Simulation summary

According to PBEsol+DMFT, Co₂Pd₂Ni₃ (Cm) (under +4.5% shear between [010] and [100]) has a max. long-lived d moment (PM state) of 1.589 μB and a largest instantaneous d-shell moment m_inst of 1.872 μB.

At the PBEsol+DMFT level, Cu₂Cd₂SSe₃ (Cmmm) shows a max. long-lived d moment (PM state) of 0.024 μB, a largest instantaneous d-shell moment m_inst of 0.410 μB and a quasiparticle mass renormalisation of 1.008.

According to PBEsol+DMFT, TlMnF₆ (R3̄) has a max. long-lived d moment (PM state) of 3.080 μB and a largest instantaneous d-shell moment m_inst of 3.213 μB.

According to PBEsol+DMFT, Hf₄MoIr₃ (I4/mmm) has a max. long-lived d moment (PM state) of 0.000 μB, a largest instantaneous d-shell moment m_inst of 1.624 μB and a quasiparticle mass renormalisation of 1.009.